Simulation summary

DFT-r2SCAN predicts that H4K3Pd2 in Cmcm, #63 has a R(450 nm) of 14 %, a R(550 nm) of 28 %, a R(633 nm) of 37 % and a R(650 nm) of 37 %.

r2SCAN+rVV10 gives As2InK2Na in Ibam, #72 a G-modulus of 14.8 GPa, a Young's modulus of elasticity of 37.1 GPa, a Poisson's ratio ν of 0.26, a D_calc of 3.53 g/cc, a hydrostatic bulk modulus of 25.4 GPa and a universal anisotropy factor AU of 0.41. In experiments on As2InK2Na (orthorhombic), the density is 3.461 g/cm³ (calculated from X-ray cell).

DFT-r2SCAN gives BaGa4In2 in Immm, #71 a NN Ga–Ga separation of 2.58 angstrom, a nearest-neighbour In–Ga distance of 2.65 angstrom and a nearest-neighbour Ba–Ga distance of 3.47 angstrom.

DFT-r2SCAN predicts that O3Pb2Rb2 in I213, #199 has an O 2p orbital occupancy per atom of 5.1 and an oxygen 2p band centre (filled states only, valence band top at zero) of -2.12 eV.